Simulation summary

the aqueous half-reaction [MoO3F(H2O)]⁻ + H⁺ + e⁻ ⇌ [MoOF(OH)3]⁻ | LC-ωPBE-D3(BJ)/SMD//B3LYP-D4 with no outer waters (remark: the same calculation in ωB97M-V/SMD missed its lab check; the method's mean absolute error on like measurements is 0.44 V) | standard reduction potential vs. SHE: 0.36 V
Cu [Fm-3m], free-standing 1.86 nm thick (111) film, 9 atomic layers, with 9 O atoms/nm² adsorbed in an ordered layer on the top face | RPBE on rescaled r²SCAN geometries (remark: this method missed its lab check on elements' work functions) | average work function of the top and bottom surfaces: 5.51 eV
gallium nitride, vacancy–B complex (VN–BGa), lowest-energy configuration for each charge state | DD-r²SCAN (remark: not checked against measurements) | lowest principal value of the force dipole tensor at defect charge q = +3, Fermi level at the top of the valence band (positive when it dilates the crystal): -9.2 eV | intermediate principal value of the elastic dipole tensor (positive = expansive) for charge state +3, Fermi level at the VBM: 0.9 eV | maximum eigenvalue of the elastic dipole tensor Pij for q = +3 and EF = E_VBM (positive = expansive): 10.9 eV
hcp Ru(0001) / fluorite PtAl2(110) junction, bottom → top, 15:4 surface cells, ε_max = 1.5%, close-packed rows ∥ | DFT-r2SCAN (remark: this method missed its lab check; an idealized interface; a lower structure may exist) | Wad of the Ru/PtAl2 interface with Ru below: 3.87 J/m^2
rhombohedral indium gallium zinc oxide [R3m, no. 160], substitutional Cd impurity at the Ga site (CdGa) | DFT-HSE06 (remark: not checked against measurements) | free-to-bound emission linewidth at 300 K (electron capture in charge state 0): 0.53 eV
RhCp(CO)2 adsorbed on Al/Rh-terminated RhAl(110) | r²SCAN+rVV10//rev-vdW-DF2 (remark: the same calculation in rev-vdW-DF2 missed its lab check on binding energies) | harmonic Gibbs free energy of adsorption at 10 Pa and 200 °C: -1.54 eV | harmonic Gibbs free energy of adsorption at 10 Pa and 300 °C: -1.24 eV | harmonic Gibbs free energy of adsorption at 10 Pa and 400 °C: -0.95 eV
Mo (110), bare, reaction TiCl4 → TiCl2* + Cl* + Cl* (in which further bonds part too), at a gas pressure of 10 Pa, in a 1.12 nm² simulation cell | transition-state theory on optB88-vdW//r²SCAN+rVV10 (remark: r2SCAN+rVV10 missed its lab check on sticking probabilities; a higher saddle may lie on the way; an unconfirmed saddle; other bonds change too; the saddle may be that of another motion; with estimated vibrations) | base-10 logarithm of the reverse rate coefficient in s⁻¹ at 250 °C: 11.8
gas-phase dissociative ionization e⁻ + Cu(acac)(C2H4) → Cu(acac) + C2H4⁺ + 2 e⁻, acac: acetylacetonato | B2GP-PLYP-D3(BJ)//ωB97X-D3(BJ) (remark: not checked against measurements) | thermodynamic energy threshold E_thr at 0 K: 11.99 eV
Ru(NH2OH)(H2O)5³⁺ (aq), octahedral, doublet, ligand bound by 1 amine N, protonated at O on N; ligand, in any protonation state: hydroxylamine | ωB97M-V/SMD//B3LYP-D4 with no outer waters | partial charge on Ru from IAO population analysis: 1.40 e | IAO fragment charge of the NH2OH ligand: 0.35 e | mean IAO fragment charge per aquo ligand: 0.25 e | charge of the most positive hydrogen atom in the intrinsic atomic orbital basis: 0.459 e | spin population on Ru: 0.92
zinc-blende GaAs [F-43m], interstitial H, charge +1 | DFT-r2SCAN (remark: such values missed their lab check; one k-point can split like atoms by about 0.3 eV) | initial-state As 3d core-level binding energy shift relative to the pristine crystal for an atom 1.5 Å from the defect center: 0.81 eV | ΔEB(As 3d) relative to the perfect crystal (initial state, mean of 3 atoms 3.2 Å from the defect centre): 0.37 eV | ΔEB(As 3d) relative to the perfect crystal (initial state, mean of 6 atoms 4.2 Å from the defect centre): 0.25 eV
tetragonal (P42/nmc) phase of HfO2 with cation-site V on 6.25% of cation sites and anion-site N on 3.12% of anion sites, unstressed, disorder represented by a single Hf30V2O62N2 quasirandom cell | DFT-HSE06 (remark: the same calculation in r2SCAN+rVV10 missed its lab check; the tetragonal cell is distorted, and is tetragonal only on average; functionals disagree widely) | one third of the trace of the static dielectric tensor at fixed strain: 41.1 | smallest principal value of εr^S (static): 20.1 | intermediate principal static κ at fixed strain: 47.6 | largest principal static dielectric constant at fixed strain: 55.8
amorphous In-Ga-Zn-O (In:Ga:Zn = 10:1:1), O atom (bonded to 3 In; 3.84 Å from the defect) at an O vacancy (charge 0; the missing O was bonded to 3 In; nearest metals In at 1.8 Å, In at 1.8 Å, In at 3.0 Å, In at 3.2 Å and In at 3.5 Å) | LAK on r²SCAN geometries (remark: such values missed their lab check; a learned potential made the glass) | ¹⁷O quadrupolar coupling constant C_Q: 5.33 MHz